Calculated properties

Lu2ScPd3As3 in Amm2 by a learned potential, Reuss's bound at 300 K, on a structure that the potential relaxed and DFT didn't => K_R (300 K, MLIP) 122.4 GPa
B2Be2Nb in I4/mmm, compare: mixture by LDA against the same mixture => LDA decomposition energy (compound minus competing-phase mixture) 7 meV atom⁻¹
As2BaPd in Cmcm by r²SCAN+rVV10 => magnetic moment 0.0 μB per atom
Ba2CdO6W in P-3m1 by r2SCAN meta-GGA => electron effective mass 1.77 m₀
AsH2K in P2_1/m by r²SCAN+rVV10 => E_form -0.3 eV per atom
GeN2SiTi4 in P-6m2 by r2SCAN meta-GGA => line resistivity at 8 nm linewidth and 300 K (square cross-section, r2SCAN) 20.4 μΩ·cm
IrKS2 in R-3m by r2SCAN meta-GGA => ρ 6.14 g/cm3, energy relative to competing phases -48 meV atom⁻¹, atomization energy per atom 4.35 eV per atom
Ba8Hf7O24Ti in P4mm by r2SCAN meta-GGA (remark: without LO-TO splitting) => ω_max(Γ) 792 cm^-1